Simulation summary

GGA-PBEsol predicts that CaAuSb (P63mc) (+1.6% biaxial strain in the (10-10) plane) has a computed band gap of 0.00 eV.
TPSS gives an ultrathin sheet of Sb2S3 (antimony trisulfide) (-0.8% uniaxial strain along the shortest lattice vector) a computed band gap of 1.53 eV.